Calculated properties

Within r2SCAN meta-GGA, Ag4ZnGa5 (space group C2/m) is found to have a volume of 17.7 Å³/atom. Within r²SCAN+rVV10, PdZrTe2 (space group P3m1) is found to have a volume of 28.0 Å³/atom. Within r2SCAN meta-GGA, tetragonal Pd9ZnAl2 (space group P4/mmm) is found to have a volume of 14.5 Å³/atom. monoclinic MnAuSe4 (space group P2/m) was studied in r2SCAN meta-GGA, where its volume equals 23.3 Å³/atom.